DFT results

formula	case	functional	QTAIM charge of the reacting Cu atom at the transition state [e]	QTAIM charge of the reacting C atom at the transition state [e]	QTAIM charge of the reacting H atom at the transition state [e]
clean Cu(111) surface	reaction Hthd → C11H19O2* + H* (by C-H scission; Hthd = 2,2,6,6-tetramethyl-3,5-heptanedione (enol)), 1.48 nm² cell	r2SCAN+rVV10	0.18	-0.18	-0.14